At the HSE06 level, the tetragonal Y2ScTe2 (100) surface (space group P4/mbm) (12.0 Å thick film) shows a work function of 3.5 eV.
According to PBEsol, the tetragonal Ir4PtAl5 (110) surface (space group P4/mmm) (4.1 Å thick film) has a work function of 5.1 eV.
At the r2SCAN level, the cubic Zr2MoRh (110) surface (space group Fm-3m) (9.2 Å thick film) shows a work function of 4.2 eV.
According to HSE06, Bi replacing Te (site 1 of 3) in a sheet of V2Te3 (16.7% Bi doping) (remark: doubtful) has a work function of 4.6 eV.
According to r2SCAN, the orthorhombic Sc2ZrO (100) surface (space group Cmmm) (9.5 Å thick film) has a work function of 3.5 eV.
At the r²SCAN+SOC level, the rhombohedral TiPd4Al3 (11-20) surface (space group R-3m) (10.9 Å thick film) shows a work function of 4.6 eV.
At the LDA level, the rhombohedral Co2Sb3 (10-11) surface (space group R-3c) (10.5 Å thick film) shows a work function of 4.8 eV.
At the r2SCAN level, the tetragonal Pd4In3Al (110) surface (space group P4/mmm) (6.6 Å thick film) shows a work function of 4.6 eV.